First-principles data

PET-OMat-S (machine-learned potential) run on Tl₂SeBr₆ [I4/m, no. 87] finished: E_form = -0.65 eV/atom